{"formula": "Mg on Ga's site with added H near the interface of amorphous HfO2 on amorphous InGaZnO4", "case": "3.1 Å into the amorphous InGaZnO4 from interface 1", "xc": "DFT-r2SCAN", "remark": "one site in one model; includes a wider rearrangement of the stack; not checked against measurements", "energy to release H to an interstitial site 5.8 Å into amorphous InGaZnO4, Fermi level at mid-gap of amorphous InGaZnO4 [eV]": 0.33, "E_bind (> 0 if bound) relative to interstitial H 5.8 Å into amorphous InGaZnO4, E_F at CBM (a-InGaZnO4) [eV]": 0.33}